DFT results

Formula & Space group & Case & Theory & Remark & Result & expt. \\
\hline
CuPt-ordered Ga2PAs & R3m & - & PBE & - & V/N 22.3 Å3/atom & - \\
hexagonal Fe3TlTe3 & #176 & - & HSE06 & - & maximum local spin moment 2.773 μ_B & - \\
Li2NbSbO6 & R-3 & - & PBE & - & bulk modulus K 144 GPa & - \\
Co3NiSi8 & Pm-3m & +1.6% uniaxial strain along [001] & PET-MAD-S 1.6 (machine-learned potential) & - & strain-induced change in total energy 1.242 meV/atom; σ_uniaxial (tensile > 0) 2.054 GPa & - \\
hexagonal gallium nitride & #187 & - & PBE & - & density of states at the Fermi level 0.277 states/eV per atom; ⟨vF⟩ 4.961 10⁵ m/s; E − EWZ 946.9 meV/atom & - \\
trigonal PbAs2O6 & #162 & in the unit cell of HgAs2O6 & MACE-MPA-0 (machine-learned potential) & - & single-crystal elastic constant C44 70.39 GPa; ν_VRH 0.324; polycrystalline longitudinal elastic wave velocity vl 6.109 km s⁻¹; polycrystalline shear wave velocity 3.116 km s⁻¹; elastic Debye temperature θD 452.6 K & - \\
cubic palladium(II) selenide & #225 & - & r2SCAN & doubtful: it includes the strain energy of another functional's geometry & relative energy vs. the P42/m polymorph 140.4 meV/atom & - \\
monoclinic RuRh & #10 & - & PBE & - & average Rh-site bond length (12 nearest neighbors) 2.703 Å & - \\
rhombohedral Ba3Cd3SiGe2 & #155 & - & PBE & - & mass density 5.467 g/cm3; ⟨dNN⟩ 2.996 Å; a-axis lattice constant 8.077 Å; c-axis lattice parameter 14.88 Å; average Cd-site bond length (3 nearest neighbors) 2.693 Å & - \\
tetragonal Ba2ZrSnSe6 & #123 & - & PBE & - & V/N 30.9 Å3/atom & - \\
tetragonal CsHg4As3 & #123 & - & r2SCAN & - & V/N 28.5 Å3/atom & - \\
open-framework silicon (Si24) & - & - & PBE & - & polycrystalline longitudinal elastic wave velocity vl 8.148 km s⁻¹; polycrystalline shear wave velocity 4.729 km s⁻¹; elastic Debye temperature θD 556.9 K & Si (Fd-3m): transverse speed of sound = 5.84 km/s (approximate, anisotropic), Debye temperature = 645 K (single crystal, 280 K); Si (cubic, Fd-3m): longitudinal speed of sound = 8.98 km/s (0 K) \\
orthorhombic K2NaGaAs2 & #72 & -3% isotropic strain within the (001) plane & WC & - & electron effective mass m* 0.13 m₀ & - \\
C15 CaPt2 & #227 & - & SCAN & - & V/N 18.0 Å3/atom & - \\
rhombohedral ordered Cd0.75Zn0.25Se0.25Te0.75 & #160 & - & r2SCAN & - & electron effective mass m* 0.10 m₀ & - \\
β-quartz silica & - & - & GW (G0W0 from PBE) & - & calculated Eg 8.65 eV & SiO2 (hexagonal, P3121): band gap = 8.9 eV (direct) \\